formula	space group	functional	result
Cs7Fe2O8	P21/c	r2SCAN+U	hole eff. mass (b direction) 10 m0
hexagonal As1 Na1 Pb1	P6$_3$mc	r2SCAN+rVV10	valence-band hole effective mass within the ab plane 0.47 m0; m$_h$* (∥ c) 0.23 m0
monoclinic As1 Ge3 P2	C2/m	r2SCAN+rVV10	effective hole mass along a direction 6° from the a axis 0.18 m0; hole eff. mass (b direction) 0.74 m0; hole eff. mass (6° from ab-plane normal) 4.6 m0
Sr3CaMn3TiO12	Pma2	r2SCAN+U	m$_h$* (∥ c) 1.0 m0; a-axis hole mass m$_h$,a 2.4 m0; hole eff. mass (b direction) 3.3 m0
orthorhombic Ag1 F3 Zn1	Cmcm	r2SCAN	a-axis hole mass m$_h$,a 4.9 m0; m$_h$* (∥ c) 10 m0
Ga2Al4O9	P-3c1	r2SCAN	valence-band hole effective mass within the ab plane 3.1 m0; m$_h$* (∥ c) 2.9 m0
orthorhombic Ag1 Ca2 S4 Sb1	Fmm2	r2SCAN	hole eff. mass (b direction) 0.15 m0; a-axis hole mass m$_h$,a 0.32 m0; m$_h$* (∥ c) 0.40 m0
monoclinic Cu1 Ge2 Mg1 O6	C2/c	r2SCAN	hole eff. mass (b direction) 3.3 m0; hole effective mass m$_h$* at 10° to the [10$\bar{1}$] axis 12 m0; hole effective mass m$_h$* at 25° to the [101] axis 28 m0
rhombohedral Ba1 O8 P2 Te1	R32	r2SCAN	valence-band hole effective mass within the ab plane 9.6 m0; m$_h$* (∥ c) 5.5 m0
rhombohedral Ag3 Na2 Rb1 Sb2	R$\bar{3}$m	r2SCAN+rVV10	valence-band hole effective mass within the ab plane 0.33 m0; m$_h$* (∥ c) 0.77 m0
orthorhombic Al1 Ba2 Sb1 Se5	Cmc2$_1$	r2SCAN+rVV10	a-axis hole mass m$_h$,a 0.50 m0; m$_h$* (∥ c) 0.88 m0; hole eff. mass (b direction) 2.8 m0
Hg3ZrS2Cl6	P21/c	r2SCAN+rVV10	effective hole mass along a direction 2° from the a axis 1.8 m0; hole eff. mass (b direction) 4.7 m0; hole eff. mass (2° from ab-plane normal) 8.2 m0
monoclinic C$_5$H$_5$CuIN$_3$O$_2$	P2$_1$/c	r2SCAN+rVV10	a-axis hole mass m$_h$,a 0.39 m0; hole eff. mass (b direction) 2.1 m0
C17H14O6	P-1	r2SCAN+rVV10	hole eff. mass (b direction) 5.0 m0
monoclinic Cd1 Cl6 K1 Mn1	C2/c	r2SCAN+U+rVV10	effective hole mass along a direction 12° from the a axis 3.4 m0; hole eff. mass (12° from ab-plane normal) 18 m0; hole eff. mass (b direction) 25 m0
tetragonal Cu3 F12 Na1 Rb4	I4/mmm	r2SCAN	valence-band hole effective mass within the ab plane 0.73 m0; m$_h$* (∥ c) 3.5 m0